Computed values

monoclinic In₄NAs₃ (space group Cm) by r²SCAN -> mean distance from In to its nearest neighbour 2.324 Å
monoclinic In₄N₂PAs (space group Cm) by r²SCAN -> mean distance from In to its nearest neighbour 2.235 Å